DFT results

| Crystal | Case | Method | Remark | Result |
|---|---|---|---|---|
| an O vacancy holding one H in amorphous In-W oxide (In:W = 5:1) | mean over sites | r2SCAN + transition-state theory | a learned potential made the glass; not checked against measurements; in r2SCAN it would probably ionise first at some sites | log10 hopping rate [s⁻¹], easiest (lowest-E_a) H hop among metals, charge +1, 100 °C -3.0; log10 hopping rate [s⁻¹], easiest (lowest-E_a) H hop among metals, charge +1, 250 °C 1.8; log10 hopping rate [s⁻¹], easiest (lowest-E_a) H hop among metals, charge +1, 400 °C 4.4 |
| missing oxygen atom in amorphous In-Si oxide with an In-to-Si atomic ratio of 5:1 | site mean | HSE06 (relaxed in HSE06) + transition-state theory with r2SCAN prefactors | a learned potential made the glass; not checked against measurements | common logarithm of the vacancy jump frequency in s⁻¹ over the lowest barrier, charge state +2, at 100 °C 3.6; common logarithm of the vacancy jump frequency in s⁻¹ over the lowest barrier, charge state +2, at 250 °C 6.3; common logarithm of the vacancy jump frequency in s⁻¹ over the lowest barrier, charge state +2, at 400 °C 7.8 |
| N₂ as a molecular interstitial in an amorphous oxide with cation composition In:Ga = 1:2 | mean over sites next to voids | r2SCAN + transition-state theory | a learned potential made the glass; not checked against measurements; a lower hop is often missed; one hop doesn't show how mobile it is | lg of the lowest-barrier N₂ hop rate in s⁻¹ at 100 °C and charge 0 -9.8; lg of the lowest-barrier N₂ hop rate in s⁻¹ at 250 °C and charge 0 -3.3; lg of the lowest-barrier N₂ hop rate in s⁻¹ at 400 °C and charge 0 0.3 |
| V_O-2H complex in a-GaZnO with Ga:Zn = 1:5 | site mean | DD-PBE0 + transition-state theory with r2SCAN prefactors | a learned potential made the glass; not checked against measurements | log10 hopping rate [s⁻¹], easiest (lowest-E_a) H hop among metals, charge 0, 100 °C 2.9; log10 hopping rate [s⁻¹], easiest (lowest-E_a) H hop among metals, charge 0, 250 °C 5.9; log10 hopping rate [s⁻¹], easiest (lowest-E_a) H hop among metals, charge 0, 400 °C 7.5 |
| interstitial Cl in amorphous In-Ga-Zn oxide (In:Ga:Zn = 5:1:6) | mean over sites | DD-PBE0 + transition-state theory with r2SCAN prefactors | a learned potential made the glass; not checked against measurements; a lower hop is often missed; one hop doesn't show how mobile it is | log10 of the lowest-barrier hop rate per second, charge -1, Cl moving to another site, at 100 °C -8.4; log10 of the lowest-barrier hop rate per second, charge -1, Cl moving to another site, at 250 °C -2.2; log10 of the lowest-barrier hop rate per second, charge -1, Cl moving to another site, at 400 °C 1.2 |
| interstitial H in amorphous Sn-Zn oxide (Sn:Zn = 1:1) | mean over sites | HSE06 (relaxed in HSE06) + transition-state theory with r2SCAN prefactors | a learned potential made the glass; not checked against measurements; only 5 of 18 sites gave a value; in r2SCAN it would probably ionise first at most sites; a larger cell would probably lower r2SCAN's barrier at some sites | log10 of the rate in Hz at 100 °C for the lowest-barrier hop that takes H off a metal and into a hydroxyl, charge -1 3.5; log10 of the rate in Hz at 250 °C for the lowest-barrier hop that takes H off a metal and into a hydroxyl, charge -1 6.3; log10 of the rate in Hz at 400 °C for the lowest-barrier hop that takes H off a metal and into a hydroxyl, charge -1 7.9 |